DFT results

Task: estimate the GGA-PBEsol result for tetragonal EuAgSn$_3$ (I4mm, no. 107).
Answer: electronic density of states near the Fermi level (within about 0.2 eV) 0.423 states/eV per atom, spin polarization near E$_F$ 33.89 % and maximum atom-resolved spin moment 6.945 μB

Q: What does HSE give for triclinic AgCuIn$_2$Se$_2$S$_2$ (P1, no. 1)?
A: The volume is 24.7 Å3/atom.

Q: What does GGA-PBEsol give for rhombohedral Ti$_3$Mo$_3$AgCu (R3, no. 146)?
A: The C$_{33}$ is 256.1 GPa, the C$_{44}$ is 85.97 GPa, the Poisson's ratio (Voigt–Reuss–Hill average) is 0.332, the polycrystalline P-wave velocity is 5.777 km s⁻¹, the transverse wave speed c$_T$ in a polycrystalline solid is 2.899 km s⁻¹ and the Debye temperature from elastic constants is 391.3 K.

Q: What does optB88-vdW give for Ti2Pd2Au2InAl (P-4m2) (remark: doubtful: it includes the strain energy of another functional's geometry)?
A: The formation energy per atom is -0.53 eV/atom.

Q: What does HSE give for tetragonal Sc$_2$Ag$_3$ (I4/mmm, no. 139)?
A: The calculated E$_g$ is 0.00 eV.

Q: What does LDA give for tetragonal Zr$_8$AlIn (P4/m, no. 83) (remark: doubtful: it includes the strain energy of another functional's geometry)?
A: The formation energy per atom is -0.18 eV/atom.

Task: estimate the PET-OMAD-S (machine-learned potential) result for orthorhombic La$_2$PdIrMg$_4$ (Amm2, no. 38).
Answer: volume 22.8 Å3/atom

Q: What does PET-OMat-S (machine-learned potential) give for orthorhombic BaSrPdAg (Amm2, no. 38) (+2% (001) biaxial strain, out-of-plane dimension fixed)?
A: The lowest ω$_{opt}$(Γ) (< 0 if imaginary) is 56.97 1/cm.

Q: What does vdW-DF-cx give for Ca2InNi2 (Immm)?
A: The electronic density of states near the Fermi level (within about 0.2 eV) is 0.718 states/eV per atom.

Task: estimate the HSE result for rhombohedral Ga$_5$N$_3$As$_2$ (R3m, no. 160) (under 5 GPa).
Answer: calculated E$_g$ 0.00 eV

Q: What does LDA give for trigonal GaAlAsBi (P3m1, no. 156) (in the GaAlAsSb lattice)?
A: The electronic density of states near the Fermi level (within about 0.2 eV) is 0.110 states/eV per atom.

Q: What does DD-r2SCANH give for rhombohedral Ag$_2$PbCdCl$_6$ (R3, no. 146)?
A: The calculated direct band gap is 5.387 eV.